Simulation summary

## vanadium tin selenide (VSnSe4), freestanding sheet
rVV10 results
WF: 5.57 eV

## Cs-Na-Bi compound CsNa2Bi (space group R-3m, rhombohedral), neutral Vac_Bi defect, 32-atom supercell, elemental reference states
MACE-MPA-0 (machine-learned potential) results
E_form: 2.23 eV

## Ho-Pd-Bi compound HoPdBi (space group F-43m, cubic)
PBEsol+SOC results
average DOS within approximately ±0.2 eV of the Fermi level: 1.288 states/eV per atom
highest spin moment of any atom: 3.491 μ_B
maximum absolute local orbital moment: 3.764 μ_B

## aluminum zirconium carbide (Al4Zr2C5) (space group R-3m, rhombohedral), B_C defect (next to 5 Al), on 1 of 15 sublattice sites
DFT-LDA results
average DOS within approximately ±0.4 eV of the Fermi level: 0.220 states/eV per atom

## Fr-Rb-Cu-Ag compound Fr3RbCu3Ag (space group Fmmm, orthorhombic)
DFT (PBEsol) results
formation enthalpy: 0.55 eV/atom

## Au-Sn-Bi compound Au3Sn2Bi2 (space group C2/m, monoclinic)
DFT-LDA results
average DOS within approximately ±0.4 eV of the Fermi level: 0.400 states/eV per atom

## Li-La-Sn compound LiLaSn2 (space group Cmcm, orthorhombic), (1 0 0) face, 11.3-Å-thick slab
r2SCAN meta-GGA results
average nearest-neighbor distance ⟨d_NN⟩: 2.841 Å
slab thickness d between the centres of the outermost atoms: 10.39 Å
smallest interatomic separation: 2.578 Å

## Mo2V2S7Te (space group P3m1, trigonal), neutral Te_S defect (site 6 of 7), 36-atom supercell, elemental reference states
PET-OMat-S (machine-learned potential) results
remark: doubtful: it includes the strain energy of another functional's geometry
E_form: 0.91 eV

## Sc2BiSbTe6 (space group Cm, monoclinic), neutral Vac_Sc defect (site 1 of 2), supercell of 30 atoms
r2SCAN+D3(BJ)-ATM results
remark: doubtful: the moment doesn't fit the electron count, so bands are partly filled on this k-mesh
net μ_spin per cell: 2.778 μ_B
highest spin moment of any atom: 0.465 μ_B

## Sc4C2SbP (space group P-6m2, hexagonal), As_Sb defect, on 1 of 4 sublattice sites
r2SCAN meta-GGA results
lattice constant a: 3.407 Å
cell parameter along the c axis: 13.31 Å
mean distance between the dopant and its 12 nearest neighbours: 3.240 Å
atomic volume change ΔΩ/Ω_0: -1.462 %

## Pt-Cu-Al compound Pt2CuAl3 (space group P-4m2, tetragonal), neutral Al_Pt defect (next to 6 Al and 2 Cu), 24-atom supercell, elemental reference states
r2SCAN+SOC results
remark: doubtful: it includes the strain energy of another functional's geometry
E_form: 2.47 eV

## LuSF (space group R-3m, rhombohedral), (11-20) face, 3.9-Å-thick slab
DFT (PBEsol) results
surface energy per unit area: 0.53 J m⁻²

## GeSi2C2Sn (space group P63mc, hexagonal), Sb_Sn defect, on 1 of 8 sublattice sites
r2SCAN meta-GGA results
substitution energy E_sub: 1.82 eV

## La8GeSe7 (space group I4/mmm, tetragonal)
r2SCAN+rVV10 results
average DOS within approximately ±0.4 eV of the Fermi level: 0.520 states/eV per atom

## Th2S2SeH2, freestanding sheet
HSE06 hybrid DFT results
calculated largest energy gap near the Fermi level: 3.684 eV
calculated electronic gap between occupied and empty levels: 3.684 eV

## RhNi3 (space group I4/mmm), (100) surface, 3.5 Å film
HSEsol results
calculated energy band gap: 0.00 eV

## LaCu2Zn10 (space group P-1), neutral Cu vacancy, 26-atom cell
r2SCAN+D3(BJ)-ATM results
average DOS within approximately ±0.4 eV of the Fermi level: 0.350 states/eV per atom

## Mo-Pt-Cu compound MoPt5Cu4 (space group P4/mmm, tetragonal)
EAM (force field) results
lowest zone-centre optic mode frequency (negative when imaginary): 36.20 cm-1

## Ag-Cu compound Ag2Cu (space group C2/m, monoclinic), In_Ag defect (site 3 of 3), on 1 of 24 sublattice sites
r2SCAN meta-GGA results
average DOS within approximately ±0.4 eV of the Fermi level: 0.268 states/eV per atom

## calcium palladium aluminum germanide (Ca2Pd4AlGe3) (space group P-4m2, tetragonal)
AM05 results
average DOS within approximately ±0.4 eV of the Fermi level: 0.515 states/eV per atom

## Ag-Zn-Sn compound Ag6Zn6Sn (space group C2/m, monoclinic), Cu_Ag defect (site 3 of 3), on 1 of 12 sublattice sites
HSE06 hybrid DFT results
average DOS within approximately ±0.4 eV of the Fermi level: 0.227 states/eV per atom

## Fe-Co-Pd-Pt compound FeCo4Pd2Pt3 (space group Pmm2, orthorhombic)
PET-OMat-S (machine-learned potential) results
shear modulus (VRH average): 88.36 GPa
VRH Young's modulus: 221.9 GPa
maximum zone-centre vibrational frequency of the computational cell: 222.8 cm-1
FeCo4Pt5–FeCo4Pd5 mixing energy (Pmmm endmembers as reference): -5.005 meV per atom
VRH Poisson's ratio: 0.256
longitudinal wave speed c_L in a polycrystal: 4.484 km s⁻¹

## post-perovskite MgGeO3 (space group Cmcm), Cu substituting for Ge, 1 in 6
DD-RSH-CAM results
net μ_spin per cell: 3 μ_B
highest spin moment of any atom: 1.286 μ_B

## Ir-Cu-Al compound IrCuAl6 (space group P4/mmm, tetragonal), neutral Al_Ir defect, supercell of 32 atoms
BEEF-vdW results
average DOS within approximately ±0.4 eV of the Fermi level: 0.367 states/eV per atom